DFT results

r2SCAN+rVV10 gives U2OSe2 in Pnma, No. 62 (remark: the magnetic order is undecided) a largest atomic magnetic moment of 2.30 μ_B, a μ0M of 0.60 T, an abs(P(EF)) of 65 % and a lowest energy among non-FM spin configurations, referenced to FM of 1 meV per magnetic atom.

r²SCAN predicts that NdMnCuGe2 in I-4m2, No. 119 (remark: 4f moments left out) has a largest atomic magnetic moment of 3.64 μ_B, a μ0M of 0.49 T, an abs(P(EF)) of 34 % and a lowest energy among non-FM spin configurations, referenced to FM of 60 meV per magnetic atom.